Simulation summary

Sc3Ru2Rh (P-3m1, #164)
functional: DFT (r2SCAN)
remark: doubtful: it includes the strain energy of another functional's geometry
mixing enthalpy with respect to Pm-3m ScRh and Pm-3m ScRu: -27.22 meV/atom